DFT results

With HSE, we obtain for V_O in a-InGaZnO4 (cooling rate 270 K/ps) (electron chemical potential at the CBM, ½O2 as the reservoir) (remark: a learned potential made the glass; not checked against measurements; some of its traps are shallow in r2SCAN, and may ionise in a larger cell) a σ(E_f) over sites, q = 0 of 0.45 eV.
Calculations on an O vacancy in amorphous In-Ga-Zn oxide (In:Ga:Zn = 2:1:2) (Fermi level at the conduction band minimum, against ½O2) with HISS (remark: a learned potential made the glass; not checked against measurements) yield a σ(E_f) over sites, q = +2 of 0.75 eV.
With r²SCAN, we obtain for Cl occupying the oxygen site in amorphous 2:3:1 In-Ga-Zn oxide (EF at the conduction band edge, referenced to half the total energies of Cl2 and O2) (remark: a learned potential made the glass; not checked against measurements) a σ(E_f) over sites, q = +1 of 0.41 eV.
Calculations on an O vacancy holding two H in amorphous In-Zn oxide (In:Zn = 1:2) (EF at the conduction band edge, referenced to half the total energies of O2 and H2) with HSE (remark: a learned potential made the glass; not checked against measurements) yield a σ(E_f) over sites, q = +2 of 0.29 eV and a σ(E_f) over sites, q = 0 of 0.57 eV.